Computed values

HSE06 gives Dy3AgGeS7 (P63) (remark: 4f levels left out) a computed band gap of 2.9 eV.

HSE06+D3 gives potassium dicyanamide (#13) a computed band gap of 4.2 eV.

G0W0 with spin-orbit coupling predicts that NaAlI4 (I-4) has a computed band gap of 5.9 eV.

HSE06 gives Ca2PbMoO6 (Pc) a computed band gap of 3.1 eV.

r2SCAN+rVV10 predicts that K3SbTe3 (#198) has a computed band gap of 2.0 eV.

r²SCAN gives Na4In2H (#65) a computed band gap of 0.0 eV.

HSE06 predicts that Na2ZnSiS4 (#5) has a computed band gap of 4.3 eV.

HSE06 gives thortveitite-type magnesium pyroarsenate a computed band gap of 5.6 eV.